Computed values

With r2SCAN+rVV10, we obtain for rocksalt-structured GaN with 4.17% of its cation sites taken by Sr and 4.17% by Zr (σ = 0, single SQS configuration, Ga44Sr2Zr2N48) an average Bader charge of Ga of 1.72 e, an average Bader charge of Zr of 2.41 e, an average Bader charge of Sr of 1.42 e and an average Bader charge of N of -1.74 e.